Computed values

compound	symmetry	system	method	remark	result
Cu2GeSe2Te	Imm2	(100) surface, 8.1 Å film	mBEEF	doubtful: it includes the strain energy of another functional's geometry	surface energy σ 0.3 J m-2
Rh$_4$Zn$_3$Sb	I4/mmm, no. 139	Sb-site Pb, 1 in 4	r2SCAN+rVV10	-	substitutional energy 1.1 eV
pyrochlore indium pyrosilicate	-	O-site Ge (4-fold site), 1 in 28	DFT-HSE06	-	length of lattice vector a 9.561 Å; average nearest-neighbor distance at the 4-coordinate dopant site 2.103 Å; volume change per atom 4.790 %
Ni$_6$Zn$_2$C	Fm$\bar{3}$m, no. 225	-	DFT-PBEsol	-	density of states within about 0.4 eV of the Fermi energy 0.493 states/eV per atom
Fe3O4	Cmcm	Si substituting for Fe (site 1 of 2), 1 in 18	DFT-r2SCAN	not the ground state; doubtful: the average over energy may be far from the value at the Fermi level itself, and can even change the other way	density of states within about 0.4 eV of the Fermi energy 0.301 states/eV per atom
Pt$_3$Zn$_2$	P4/mmm, no. 123	(110) facet, 6.0 Å film	DFT-PBEsol	-	surface energy σ 1.9 J m-2
Sc3PdAl3Si2	P-62m	(10-10) surface, 11.4 Å film	DFT-r2SCAN	-	mean nearest-neighbour distance 2.621 Å; film thickness t from the outermost nuclear positions 10.29 Å; shortest interatomic contact 2.528 Å
SbTe$_5$	P2/m, no. 10	neutral vacant Te site (next to 6 Te), 48-atom cell, Sb-rich	rVV10	doubtful: it includes the strain energy of another functional's geometry	defect formation enthalpy ΔH$_f$ 0.8 eV
Sc$_2$BiSbO$_8$	Cmmm, no. 65	(010) facet, 10.4 Å film	HISS	-	ionization potential (IP) 9.2 eV
HfTi$_7$Zn$_4$N$_4$	P$\bar{3}$m1, no. 164	middle pair	DFT-r2SCAN	-	density of states within about 0.4 eV of the Fermi energy 0.471 states/eV per atom; pair interaction energy (negative = attractive) -0.027 eV
LaAt$_3$	Cmcm, no. 63	free-standing 2D crystal, 1 layer	PET-MAD-S 1.6+D3(BJ) (machine-learned potential)	-	formation enthalpy -1.5 eV atom⁻¹
Zr$_5$CoPb$_3$	P6$_3$/mcm, no. 193	-	HISS	-	density of states within about 0.4 eV of the Fermi energy 0.662 states/eV per atom
WMn$_2$Si	P4/mmm, no. 123	neutral vacant W site, 32-atom cell	r2SCAN+rVV10	doubtful: the moment doesn't fit the electron count, so bands are partly filled on this k-mesh	total spin moment m$_s$ of the cell 6.963 Bohr magnetons; largest atomic spin magnetic moment 1.331 Bohr magnetons
Pt$_4$Cu$_5$Ge	P$\bar{1}$, no. 2	(100) facet, 8.5 Å film	N12	-	electron work function 4.6 eV
MgYNi$_2$Si$_2$	P$\bar{3}$m1, no. 164	(11$\bar{2}$0) facet, 8.1 Å film	DFT-r2SCAN	-	electron work function 4.2 eV
Ba$_3$Mn$_3$Zn$_3$Se$_8$S	Cm, no. 8	far pair	DFT-r2SCAN	not the ground state	total spin moment m$_s$ of the cell 30 Bohr magnetons; largest atomic spin magnetic moment 4.592 Bohr magnetons; pair interaction energy (negative = attractive) -0.108 eV
FrGaSSe	P-1	(100) surface, 11.1 Å film	DFT-r2SCAN	-	E$_{vac}$ − E$_{CBM}$ 2.6 eV
Ga$_4$Al$_2$P$_3$Sb$_3$	Pm, no. 6	neutral Ga-on-Sb antisite defect (next to 1 Al and 3 Ga), 24-atom cell, from the pure elements	PET-OMat-S (machine-learned potential)	-	defect formation enthalpy ΔH$_f$ 1.0 eV
CsTaP2O8	C2/m	N substituting for O (site 2 of 3), 1 in 24	DFT-PBEsol	-	substitutional energy 5.6 eV
Sb$_2$SeTe$_2$	P$\bar{1}$, no. 2	-	MACE-MPA-0+D3(BJ) (machine-learned potential)	-	formation enthalpy -0.2 eV atom⁻¹
SrLaIr$_2$Ge$_4$	Amm2, no. 38	(010) facet, 11.0 Å film	r2SCAN+SOC	-	density of states within about 0.2 eV of the Fermi energy 0.548 states/eV per atom
La2BiSbTe2	P-4m2	Mn substituting for Bi, 1 in 4	DFT-r2SCAN	doubtful	substitutional energy 1.3 eV
Ta2MoIr3	Pmc21	-	DFT-r2SCAN	-	density ρ 18.41 g/cm^3; mean nearest-neighbour distance 2.743 Å; length of lattice vector a 2.841 Å; lattice parameter b 4.815 Å; c-axis lattice parameter 13.64 Å; mean separation ⟨d⟩ between molybdenum and its 12 closest neighbors 2.795 Å
LaAgGa2	Cmcm	-	PET-OMat-S (machine-learned potential)	-	G$_{VRH}$ 37.09 GPa; polycrystalline Young's modulus (Hill) 93.18 GPa; maximum phonon frequency at Γ (simulation cell) 200.7 cm^-1; Voigt-Reuss-Hill Poisson ratio ν$_{VRH}$ 0.256; speed of sound (longitudinal, polycrystalline) 3.921 km s⁻¹; shear sound speed (polycrystalline) 2.245 km s⁻¹
LiMnF$_4$	P2$_1$/c, no. 14	(010) facet, 9.3 Å film	DFT-r2SCAN	-	largest atomic spin magnetic moment 3.433 Bohr magnetons
Sc$_2$GeO$_5$	C2/c, no. 15	neutral vacant Sc site (site 3 of 3), 48-atom cell	DFT-HSE06	-	average outward relaxation of the first-neighbor shell around the defect 0.150 Å; maximum displacement of a host atom from its unrelaxed position 0.480 Å
Ti$_2$Si$_2$MoC$_5$	P3m1, no. 156	Ti-site Mg (site 1 of 2), 1 in 8	rMS-RPBEl	-	density of states within about 0.4 eV of the Fermi energy 0.252 states/eV per atom
Cs$_2$CuAuBr$_6$	I4/mmm, no. 139	(100) facet, 15.1 Å film	DFT-PBEsol	-	surface energy σ 0.1 J m-2
CsLiZrF$_6$	P312, no. 149	-	PET-MAD-S 1.6 (machine-learned potential)	-	mean atomic volume 18 Å³/atom
CoNi$_2$Cu	P4/mmm, no. 123	-	DFT-r2SCAN	-	lowest ω$_{opt}$(Γ) (< 0 if imaginary) 150.0 cm^-1
RhNi$_4$Cu$_4$	I4/mmm, no. 139	(110) facet, 10.7 Å film	WC	-	electron work function 4.8 eV
SnGe$_3$Te$_4$	R3m, no. 160	Sn-site Sb, 1 in 4	DFT-PBEsol	-	calculated electronic gap between occupied and empty levels 0.000 eV